According to r²SCAN+rVV10, Sc$_{2}$ZnN in P6$_{3}$/mmc has a shear modulus of 54 GPa and a Young's modulus of 139 GPa.

At the r²SCAN+U level, Ba$_{7}$La$_{16}$Cu$_{4}$CoPt$_{4}$O$_{40}$ in P1 shows a shear modulus of 49 GPa and a Young's modulus of 129 GPa.

At the r²SCAN+U level, MgMn$_{2}$(PO$_{4}$)$_{2}$ in P2$_{1}$/c shows a shear modulus of 42 GPa and a Young's modulus of 109 GPa.

At the DFT-r2SCAN level, TiTaAl$_{6}$ in P4/mmm shows a shear modulus of 109 GPa and a Young's modulus of 254 GPa.

According to DFT-r2SCAN, ScCuAl in Amm2 has a shear modulus of 67 GPa and a Young's modulus of 167 GPa.

According to DFT-r2SCAN, Ti15CrSi16 in Cm has a shear modulus of 100 GPa and a Young's modulus of 246 GPa.

According to r²SCAN+rVV10, AgAu$_{3}$In$_{4}$Te$_{8}$ in P1 has a shear modulus of 15 GPa and a Young's modulus of 41 GPa.

According to r²SCAN+rVV10, Ti$_{6}$O in P$\bar{3}$1m has a shear modulus of 71 GPa and a Young's modulus of 183 GPa.

According to DFT-r2SCAN, Sr$_{4}$BiOsV$_{6}$O$_{22}$ in P1 has a shear modulus of 36 GPa and a Young's modulus of 94 GPa.

At the DFT-r2SCAN level, TiAlGe in Cmcm shows a shear modulus of 83 GPa and a Young's modulus of 202 GPa.

According to DFT-r2SCAN, Pd20Te7 in R-3 has a shear modulus of 23 GPa and a Young's modulus of 66 GPa.

According to r²SCAN+rVV10, Pr$_{5}$UN$_{6}$ in C2/m has a shear modulus of 94 GPa and a Young's modulus of 234 GPa.

At the DFT-r2SCAN level, FeCu3Al6 in P3m1 shows a shear modulus of 83 GPa and a Young's modulus of 201 GPa.

According to r²SCAN+rVV10, Li3MgAl2 in P21/m has a shear modulus of 24 GPa and a Young's modulus of 60 GPa.

At the DFT-r2SCAN level, MgPdF$_{6}$ in R$\bar{3}$ shows a shear modulus of 33 GPa and a Young's modulus of 77 GPa.

At the r²SCAN+rVV10 level, Mg$_{6}$GeO$_{8}$ in Fm$\bar{3}$m shows a shear modulus of 116 GPa and a Young's modulus of 278 GPa.

At the DFT-r2SCAN level, LaB$_{2}$O$_{4}$Cl in P$\bar{1}$ shows a shear modulus of 37 GPa and a Young's modulus of 95 GPa.

According to DFT-r2SCAN, ZrMnIr in Cmcm has a shear modulus of 84 GPa and a Young's modulus of 216 GPa.

At the r²SCAN+rVV10 level, alpha-Zr(SO$_{4}$)$_{2}$ shows a shear modulus of 40 GPa and a Young's modulus of 105 GPa.

At the DFT-r2SCAN level, HfTi$_{3}$Sb$_{2}$ in I4mm shows a shear modulus of 38 GPa and a Young's modulus of 102 GPa.

At the DFT-r2SCAN level, Rh$_{2}$IrTe$_{6}$ in C2/m shows a shear modulus of 49 GPa and a Young's modulus of 124 GPa.

According to DFT-r2SCAN, Cu$_{6}$ZnSi in P$\bar{6}$m2 has a shear modulus of 52 GPa and a Young's modulus of 139 GPa.

At the DFT-r2SCAN level, Fe$_{2}$CoSn$_{3}$ in Cmmm shows a shear modulus of 50 GPa and a Young's modulus of 127 GPa.

At the r²SCAN+rVV10 level, In$_{31}$IrTe$_{16}$Se$_{32}$ in Cm shows a shear modulus of 12 GPa and a Young's modulus of 29 GPa.

According to r²SCAN+rVV10, BaAs$_{2}$ in Pc has a shear modulus of 21 GPa and a Young's modulus of 53 GPa.

According to DFT (LDA), Ti$_{2}$TaC$_{2}$ in C2/c has a shear modulus of 139 GPa and a Young's modulus of 342 GPa.

In the lab, FeAl (ordered bcc, Pm-3m) shows a Young's modulus of 263 GPa. According to DFT-r2SCAN, CsCl-type FeAl (spin-unpolarized) has a shear modulus of 118 GPa and a Young's modulus of 295 GPa.

According to r²SCAN+U, LiScCr$_{2}$O$_{8}$ in C2/m has a shear modulus of 32 GPa and a Young's modulus of 77 GPa.

According to DFT-r2SCAN, Nowotny–Juza LiCdP has a shear modulus of 40 GPa and a Young's modulus of 98 GPa.

According to DFT-r2SCAN, Sc$_{3}$SiTe$_{2}$ in R$\bar{3}$m has a shear modulus of 44 GPa and a Young's modulus of 109 GPa.

At the r²SCAN+U level, Sr3Ca4PbCo4(PO4)8 in P1 shows a shear modulus of 38 GPa and a Young's modulus of 99 GPa.

At the r²SCAN+rVV10 level, Pt$_{2}$InSe$_{3}$ in P$\bar{3}$m1 shows a shear modulus of 31 GPa and a Young's modulus of 80 GPa.